compound & space group & case & functional & remark & result \\
\hline
Pt3Si & C2/m & +0.75% biaxial strain in the (001) plane & DFT-HSE06 & - & calculated energy band gap 0.00 eV \\
Al$_{2}$CoO$_{8}$Te & Cmmm & - & SevenNet-l3i5 (machine-learned potential) & without LO-TO splitting & highest-frequency Γ mode without LO–TO splitting 751 cm-1 \\
KLiO$_{4}$Zn$_{3}$ & Cm & - & PBEsol+D3 & doubtful: it includes the strain energy of another functional's geometry & formation energy per atom -1.69 eV atom⁻¹ \\
Cu$_{3}$SbSe$_{4}$ & Fmm2 & - & DFT-PBEsol & - & D(E) averaged from about 0.4 eV below to about 0.4 eV above E$_{F}$ 0.389 states/eV per atom \\